r2SCAN gives low-temperature tetragonal La2NiO4 an enthalpy of formation of -2.97 eV per atom.